Computed values

| Formula | Case | Theory | Remark | log10(r/s⁻¹) per free site from the gas at 1 Torr and 100 °C | log10(r/s⁻¹) per free site from the gas at 1 Torr and 200 °C | log10(r/s⁻¹) per free site from the gas at 1 Torr and 300 °C | log10(r/s⁻¹) per free site from the gas at 1 Torr and 400 °C | log_10 k(100 °C) for barrier crossing by the adsorbed reactant (k in s⁻¹) | log_10 k(200 °C) for barrier crossing by the adsorbed reactant (k in s⁻¹) |
|---|---|---|---|---|---|---|---|---|---|
| α-cristobalite SiO2(101) with a single-silanol density of 4.9 nm⁻² | reaction O-Zr(C5H5)(NMe2)2* + NH3 → O-Zr(NH2)(NMe2)2* + CpH (co-reactant's ligand exchange; following O-H* + ZrCp(NMe2)3 → O-Zr(C5H5)(NMe2)2* + HNMe2; the grafted Zr is bonded to one O of the surface), 1.63 nm² cell | transition-state theory on r2SCAN+rVV10 | this method missed its lab check on barriers; a barrierless path may exist; a higher saddle may lie on the way; the products lie above the transition state | -8.3 | -5.9 | -4.3 | -3.2 | -6.5 | -2.4 |